First-principles data

compound & system & method & remark & isotropic ¹³C hyperfine coupling a [MHz] & axial ¹³C hyperfine coupling b (A∥ = a + 2b) [MHz] & net spin on the atom (in its Voronoi cell) [electrons] \\
\hline
zinc-blende CSi & defect pair of a boron dopant on a carbon site and a phosphorus dopant on a silicon site, 3C polytype, charge +1, spin 1/2, about Cs symmetry, nucleus: C with 4 Si at 1.88 to 1.89 Å, 3.08 Å from the atom with the most spin, mean of 2 alike & PBEsol on HSE06 geometries & probably depends on the cell's size & 1.34 & 2.51 & 0.023 \\